Calculations on FrRb2Ag3Bi2 (R-3m) with r²SCAN yield a mean atomic volume of 36.6 Å^3/atom. With PET-OMAD-S (machine-learned potential), we obtain for the Sc-Pb compound ScPb (No. 11) a mean atomic volume of 24.5 Å^3/atom. Calculations on the gold copper vanadium telluride Au2CuVTe4 (No. 111) with OFR2 yield a mean atomic volume of 27.8 Å^3/atom. With TM, we obtain for the Ba-Cu-Sn compound BaCuSn3 (No. 107) a mean atomic volume of 25.8 Å^3/atom. With r²SCAN, we obtain for Ta3NbGa2B2 (Cm) a mean atomic volume of 14.9 Å^3/atom. With GGA-PBEsol, we obtain for LiMgBN2 (I-4m2) a mean atomic volume of 12.6 Å^3/atom. With PET-OMat-S (machine-learned potential), we obtain for the beryllium cadmium selenide BeCdSe2 (No. 8) a mean atomic volume of 22.8 Å^3/atom. Calculations on the mercury cadmium selenide HgCdSe2 (No. 156) with HSE06 yield a mean atomic volume of 29.3 Å^3/atom.